Crystal	Symmetry	Method	Volume per atom [Å3/atom]
Bi1 Li2 P1 Pb1	P4mm	PBEsol	23.8